Calculated properties

With r²SCAN, we obtain for wz-AlN:Ca,Ta with 4.17% Ca and 2.08% Ta as percentages of all cation sites (σ = 0, Al45Ca2TaN48 SQS (one configuration), homogeneous P reversal, wurtzite → h-BN-like → inverted wurtzite) (remark: the same calculation in r2SCAN+rVV10 missed its lab check; real films switch at far lower fields) an intrinsic switching field from the maximum slope of the energy path, forward of 28.6 MV/cm and an intrinsic E_c from the steepest slope of the path (backward) of 28.7 MV/cm.